Simulation summary

crystal	symmetry	theory	result
Ni2AuAl	Pmmn	r2SCAN meta-GGA	nickel electric field gradient (V_zz) 0.92 ×10²¹ V/m²; asymmetry parameter η of the Ni EFG tensor 0.65; absolute value of the nuclear quadrupole coupling constant of nickel 3.60 MHz; Ni NQR frequency ν_NQR (highest line) 1.92 MHz; aluminum electric field gradient (V_zz) 0.29 ×10²¹ V/m²; asymmetry parameter η of the Al EFG tensor 0.23
SrCu2Ge	P6_3/mmc, no. 194	r2SCAN meta-GGA	absolute value of the nuclear quadrupole coupling constant of copper 32.1 MHz; Cu NQR frequency ν_NQR (highest line) 16.1 MHz; germanium electric field gradient (V_zz) 3.73 ×10²¹ V/m²; asymmetry parameter η of the Ge EFG tensor 0.00; absolute value of the nuclear quadrupole coupling constant of germanium 17.7 MHz; Ge NQR frequency ν_NQR (highest line) 2.95 MHz
HgAsP	P1, no. 1	r2SCAN meta-GGA	energy separation ΔE to the next valence band 0.42 eV
NpBr3	Cmcm, no. 63	HSE06 hybrid DFT	calculated smallest direct band-gap energy E_g,dir 3.06 eV